Simulation summary

r²SCAN run on (10-10)-oriented trigonal PtNi2Al3 surface (P-3m1, no. 164), film thickness 3.6 Å (remark: doubtful) finished: DOS near E_F (about ±0.2 eV) = 0.560 states/eV per atom
HSE06 run on KLi2Sb, (010) surface slab, slab thickness of about 14 Å, surface indexed in the ordered cell finished: E_vac − E_CBM = 1.72 eV